Calculated properties

Formula, Symmetry, Method, Remark, Result
CdHg2Zn2Se5, R3m, PBEsol, -, "elastic stiffness coefficient c44 15.83 GPa; Poisson's ratio from the Hill-averaged bulk and shear moduli 0.354; polycrystalline longitudinal elastic wave velocity v_l 3.452 km s⁻¹; speed of sound (shear waves, polycrystal) 1.642 km s⁻¹; Debye temperature from elastic constants 185.6 K"
Cl6 Li2 Te1, P-31m, SevenNet-0+D3(BJ) (machine-learned potential), -, elastic stiffness coefficient c44 4.79 GPa; Poisson's ratio from the Hill-averaged bulk and shear moduli 0.269
Au3 In3 Pd1 Sn3, P3m1, PET-OMat-S (machine-learned potential), -, "elastic stiffness coefficient c44 20.53 GPa; Poisson's ratio from the Hill-averaged bulk and shear moduli 0.378; polycrystalline longitudinal elastic wave velocity v_l 2.996 km s⁻¹; speed of sound (shear waves, polycrystal) 1.328 km s⁻¹; Debye temperature from elastic constants 154.9 K"
Nb4CuGaC2, P-6m2, MACE-MPA-0 (machine-learned potential), -, "elastic stiffness coefficient c44 67.50 GPa; Poisson's ratio from the Hill-averaged bulk and shear moduli 0.320; polycrystalline longitudinal elastic wave velocity v_l 5.606 km s⁻¹; speed of sound (shear waves, polycrystal) 2.883 km s⁻¹; Debye temperature from elastic constants 393.7 K"
In2 Se6 Zn3, R3, PBEsol, -, "elastic stiffness coefficient c44 17.11 GPa; Poisson's ratio from the Hill-averaged bulk and shear moduli 0.286; polycrystalline longitudinal elastic wave velocity v_l 3.624 km s⁻¹; speed of sound (shear waves, polycrystal) 1.984 km s⁻¹; Debye temperature from elastic constants 225.5 K"
Nb5W2, I4/mmm, PET-OMat-S (machine-learned potential), -, "elastic stiffness coefficient c44 12.75 GPa; Poisson's ratio from the Hill-averaged bulk and shear moduli 0.431; polycrystalline longitudinal elastic wave velocity v_l 4.605 km s⁻¹; speed of sound (shear waves, polycrystal) 1.601 km s⁻¹; Debye temperature from elastic constants 208.3 K"
1T-zirconium disulfide, -, r2SCAN+D3(BJ), -, elastic stiffness coefficient c44 10.01 GPa; Poisson's ratio from the Hill-averaged bulk and shear moduli 0.221
As2 Co4 Hf1, P4_2/mnm, r²SCAN, doubtful, "elastic stiffness coefficient c44 83.32 GPa; Poisson's ratio from the Hill-averaged bulk and shear moduli 0.305; polycrystalline longitudinal elastic wave velocity v_l 5.302 km s⁻¹; speed of sound (shear waves, polycrystal) 2.809 km s⁻¹; Debye temperature from elastic constants 395.1 K"
Au4 Cu5 Pt1, P4/mmm, PET-MAD-S 1.6 (machine-learned potential), -, "elastic stiffness coefficient c44 63.26 GPa; Poisson's ratio from the Hill-averaged bulk and shear moduli 0.370; polycrystalline longitudinal elastic wave velocity v_l 3.608 km s⁻¹; speed of sound (shear waves, polycrystal) 1.637 km s⁻¹; Debye temperature from elastic constants 225.7 K"
Cs2AsF5, I4mm, SevenNet-0+D3(BJ) (machine-learned potential), -, "elastic stiffness coefficient c44 5.19 GPa; Poisson's ratio from the Hill-averaged bulk and shear moduli 0.326; polycrystalline longitudinal elastic wave velocity v_l 2.411 km s⁻¹; speed of sound (shear waves, polycrystal) 1.224 km s⁻¹; Debye temperature from elastic constants 142.5 K"
Hg5 Se2 Te3, I-4m2, PET-MAD-S 1.6 (machine-learned potential), -, "elastic stiffness coefficient c44 17.63 GPa; Poisson's ratio from the Hill-averaged bulk and shear moduli 0.377; polycrystalline longitudinal elastic wave velocity v_l 2.683 km s⁻¹; speed of sound (shear waves, polycrystal) 1.193 km s⁻¹; Debye temperature from elastic constants 124.7 K"
Ag1 As5 Ba8, I-4, SevenNet-l3i5 (machine-learned potential), -, elastic stiffness coefficient c44 10.25 GPa; Poisson's ratio from the Hill-averaged bulk and shear moduli 0.260
H1 K1 Na1 P1, P3m1, PET-MAD-S 1.6 (machine-learned potential), -, "elastic stiffness coefficient c44 6.07 GPa; Poisson's ratio from the Hill-averaged bulk and shear moduli 0.254; polycrystalline longitudinal elastic wave velocity v_l 4.559 km s⁻¹; speed of sound (shear waves, polycrystal) 2.616 km s⁻¹; Debye temperature from elastic constants 305.8 K"
YInS2, R3m, PBEsol, -, "elastic stiffness coefficient c44 17.49 GPa; Poisson's ratio from the Hill-averaged bulk and shear moduli 0.290; polycrystalline longitudinal elastic wave velocity v_l 4.091 km s⁻¹; speed of sound (shear waves, polycrystal) 2.223 km s⁻¹; Debye temperature from elastic constants 253.7 K"
Co1 Ga3 Zr2, P6_3/mmc, MACE-MPA-0 (machine-learned potential), -, "elastic stiffness coefficient c44 81.03 GPa; Poisson's ratio from the Hill-averaged bulk and shear moduli 0.288; polycrystalline longitudinal elastic wave velocity v_l 5.709 km s⁻¹; speed of sound (shear waves, polycrystal) 3.116 km s⁻¹; Debye temperature from elastic constants 410.6 K"
Ba4In2O, I41/amd, SevenNet-0 (machine-learned potential), doubtful: it relaxed to a cell whose proportions differ from the given one's by over 8%, "elastic stiffness coefficient c44 10.60 GPa; Poisson's ratio from the Hill-averaged bulk and shear moduli 0.340; polycrystalline longitudinal elastic wave velocity v_l 3.023 km s⁻¹; speed of sound (shear waves, polycrystal) 1.488 km s⁻¹; Debye temperature from elastic constants 151.7 K"
Au1 Mg1 Pt1 Sc1, F-43m, PBEsol, -, "elastic stiffness coefficient c44 59.45 GPa; Poisson's ratio from the Hill-averaged bulk and shear moduli 0.355; polycrystalline longitudinal elastic wave velocity v_l 3.984 km s⁻¹; speed of sound (shear waves, polycrystal) 1.889 km s⁻¹; Debye temperature from elastic constants 245.2 K"
As4 Be1 Mg1 Si2, I-4, PBEsol, -, "elastic stiffness coefficient c44 49.41 GPa; Poisson's ratio from the Hill-averaged bulk and shear moduli 0.273; polycrystalline longitudinal elastic wave velocity v_l 5.652 km s⁻¹; speed of sound (shear waves, polycrystal) 3.157 km s⁻¹; Debye temperature from elastic constants 378.5 K"
Gd1 Pd2 Si3, P6/mmm, PET-OMat-S (machine-learned potential), -, "elastic stiffness coefficient c44 27.70 GPa; frequency of the highest optical mode at Γ in the computed cell 369.9 1/cm; Poisson's ratio from the Hill-averaged bulk and shear moduli 0.342; polycrystalline longitudinal elastic wave velocity v_l 4.735 km s⁻¹; speed of sound (shear waves, polycrystal) 2.320 km s⁻¹; Debye temperature from elastic constants 303.2 K"
Cu1 Mo1 Rh2, I4/mmm, MACE-MPA-0 (machine-learned potential), -, "elastic stiffness coefficient c44 128.1 GPa; Poisson's ratio from the Hill-averaged bulk and shear moduli 0.310; polycrystalline longitudinal elastic wave velocity v_l 5.920 km s⁻¹; speed of sound (shear waves, polycrystal) 3.105 km s⁻¹; Debye temperature from elastic constants 430.2 K"
Mg2 Pb2 S5 Sn1, R-3m, PBEsol, -, "elastic stiffness coefficient c44 48.19 GPa; Poisson's ratio from the Hill-averaged bulk and shear moduli 0.278; polycrystalline longitudinal elastic wave velocity v_l 4.449 km s⁻¹; speed of sound (shear waves, polycrystal) 2.469 km s⁻¹; Debye temperature from elastic constants 292.3 K"
As4 Si1 Sn1 Zn2, I-42m, PBEsol, -, "elastic stiffness coefficient c44 48.22 GPa; Poisson's ratio from the Hill-averaged bulk and shear moduli 0.272; polycrystalline longitudinal elastic wave velocity v_l 4.742 km s⁻¹; speed of sound (shear waves, polycrystal) 2.655 km s⁻¹; Debye temperature from elastic constants 309.4 K"
Ga1 N1 Ti2, R3m, PET-OMat-S (machine-learned potential), -, "elastic stiffness coefficient c44 100.7 GPa; Poisson's ratio from the Hill-averaged bulk and shear moduli 0.234; polycrystalline longitudinal elastic wave velocity v_l 6.993 km s⁻¹; speed of sound (shear waves, polycrystal) 4.119 km s⁻¹; Debye temperature from elastic constants 575.3 K"
Rh8Ni, I4/mmm, MACE-MPA-0 (machine-learned potential), -, "elastic stiffness coefficient c44 167.8 GPa; Poisson's ratio from the Hill-averaged bulk and shear moduli 0.293; polycrystalline longitudinal elastic wave velocity v_l 6.234 km s⁻¹; speed of sound (shear waves, polycrystal) 3.372 km s⁻¹; Debye temperature from elastic constants 466.0 K"
Al3 As3 Ga1 Sb1, P3m1, MACE-MPA-0 (machine-learned potential), -, "elastic stiffness coefficient c44 26.12 GPa; Poisson's ratio from the Hill-averaged bulk and shear moduli 0.307; calculated Vickers hardness (empirical relation) 4.559 GPa; polycrystalline longitudinal elastic wave velocity v_l 5.116 km s⁻¹; speed of sound (shear waves, polycrystal) 2.701 km s⁻¹; Debye temperature from elastic constants 307.7 K"
VWFe2, P4/mmm, PET-OMat-S (machine-learned potential), -, "elastic stiffness coefficient c44 116.9 GPa; Poisson's ratio from the Hill-averaged bulk and shear moduli 0.309; polycrystalline longitudinal elastic wave velocity v_l 5.794 km s⁻¹; speed of sound (shear waves, polycrystal) 3.044 km s⁻¹; Debye temperature from elastic constants 437.6 K"
As2 In3 P1, I-4m2, PET-MAD-S 1.6+D3(BJ) (machine-learned potential), -, "elastic stiffness coefficient c44 35.47 GPa; Poisson's ratio from the Hill-averaged bulk and shear moduli 0.315; calculated Vickers hardness (empirical relation) 3.853 GPa; polycrystalline longitudinal elastic wave velocity v_l 4.197 km s⁻¹; speed of sound (shear waves, polycrystal) 2.181 km s⁻¹; Debye temperature from elastic constants 241.9 K"
Co3Ag2Cu2, R3m, EAM (force field), -, "elastic stiffness coefficient c44 33.64 GPa; Poisson's ratio from the Hill-averaged bulk and shear moduli 0.366; polycrystalline longitudinal elastic wave velocity v_l 4.531 km s⁻¹; speed of sound (shear waves, polycrystal) 2.083 km s⁻¹; Debye temperature from elastic constants 294.5 K"
InSn2Te4, I-42d, PET-OMat-S (machine-learned potential), -, "elastic stiffness coefficient c44 8.85 GPa; Poisson's ratio from the Hill-averaged bulk and shear moduli 0.296; polycrystalline longitudinal elastic wave velocity v_l 2.602 km s⁻¹; speed of sound (shear waves, polycrystal) 1.401 km s⁻¹; Debye temperature from elastic constants 141.2 K"
Co1 Pt8, I4/mmm, PET-OMat-S (machine-learned potential), -, "elastic stiffness coefficient c44 89.06 GPa; Poisson's ratio from the Hill-averaged bulk and shear moduli 0.367; polycrystalline longitudinal elastic wave velocity v_l 3.990 km s⁻¹; speed of sound (shear waves, polycrystal) 1.827 km s⁻¹; Debye temperature from elastic constants 247.4 K"
β-sodium disulfide, -, LDA, -, "elastic stiffness coefficient c44 16.35 GPa; Poisson's ratio from the Hill-averaged bulk and shear moduli 0.275; polycrystalline longitudinal elastic wave velocity v_l 4.969 km s⁻¹; speed of sound (shear waves, polycrystal) 2.768 km s⁻¹; Debye temperature from elastic constants 335.1 K"
Co2 Ni1 Ru1, P-6m2, SevenNet-l3i5 (machine-learned potential), -, "elastic stiffness coefficient c44 68.96 GPa; Poisson's ratio from the Hill-averaged bulk and shear moduli 0.329; polycrystalline longitudinal elastic wave velocity v_l 5.519 km s⁻¹; speed of sound (shear waves, polycrystal) 2.784 km s⁻¹; Debye temperature from elastic constants 407.1 K"